DFT results

When the neutral point defect V_{Mo} in Zr2MoGe6 in C222, no. 21 (simulation box of 36 atoms) is calculated with HSE06, the mean density of states in a window of roughly ±0.4 eV centred on EF is 0.288 states/eV per atom.
We ran r2SCAN on NbPd2 in I4/mmm, no. 139 and found that its a-axis lattice constant is 3.365 Å, its c is 8.425 Å, its crystallographic density Dx is 10.64 g/cm³, its mean NN distance is 2.749 Å and its separation of the closest pair of atoms is 2.749 Å.
We ran HSE06 on the point defect Al_{Ge} in stannite Cu2CdGeSe4 (1 of 4 replaced) (remark: doubtful: it includes the strain energy of another functional's geometry) and found that its substitutional energy is -1.02 eV.
When PbCaZnS3 in Cmcm, no. 63 is calculated with B3PW91, the computed E_gap is 3.21 eV.
We ran HSE12s on the (11-20) surface of Co2Ag3Cu in P3m1 (4.0 Å film) and found that its computed E_gap is 0.00 eV.
We ran PBEsol+DMFT on the neutral point defect Fe_{Co} in FeCoSb4 in P2/m, no. 10 (simulation box of 24 atoms) and found that its max. long-lived d moment (PM state) is 0.676 μB and its maximum instantaneous local moment of a d shell is 1.744 μB.
When the (010) surface of Ag4SiSe4 in Cm (17.6 Å film) is calculated with HISS, the ionization potential (IP) is 6.27 eV.
We ran PBEsol on a (001)-cut slab of MoNiB2 (about 13 Å thick, orientation given in the ordered crystal's axes, with platinum in place of the outermost nickel) and found that its mean NN distance is 1.980 Å, its thickness excluding van der Waals radii is 12.86 Å and its nearest-neighbor distance between a substituted site and the rest of the film is 2.131 Å.
When an ultrathin sheet of Co2AsTe2 in P6_3/mmc, no. 194 (1-layer-thick film) is calculated with vdW-DF3-opt2, the E_vac − EF is 4.80 eV.
When a (001) slab of TaAsTe in Immm, no. 71 (6.4 Å thick layer) is calculated with HSE06 (remark: doubtful: it includes the strain energy of another functional's geometry), the surface energy σ is 1.19 J/m^2.
We ran PBEsol on a (001) slab of Pt2Ni in I4/mmm, no. 139 (5.5 Å thick layer) and found that its computed E_gap is 0.00 eV.
We ran rVV10 on an ultrathin sheet of TiSn2TaS8 in P2/m, no. 10 (1-layer-thick film) (remark: doubtful: the cells may differ in a second way, such as a distortion that only some of them made, so their differences needn't come from the stated change) and found that its E_vac − EF is 5.90 eV.
We ran PBEsol on the neutral point defect V_{Pd} (site 3 of 4) in Ta2Pd9Ga in P4/mmm, no. 123 (simulation box of 24 atoms) and found that its mean density of states in a window of roughly ±0.4 eV centred on EF is 0.638 states/eV per atom.
When ordered Cs1.5Rb0.5KSb in P3m1, no. 156 is calculated with LDA (remark: doubtful: the gap is so narrow that the bands may be inverted), the directional harmonic mean hole mass ⟨1/mh*⟩⁻¹ is 1.099 m₀.
When a (010) slab of TlHfS2F in P2_1/m, no. 11 (12.7 Å thick layer) is calculated with LDA (remark: doubtful: it includes the strain energy of another functional's geometry), the surface energy σ is 0.68 J/m^2.
We ran rev-vdW-DF2 on the point defect O_{N} (site 1 of 5) in Ga3Al3N5Sb in P3m1, no. 156 (5% O doping) and found that its mean density of states in a window of roughly ±0.4 eV centred on EF is 0.090 states/eV per atom.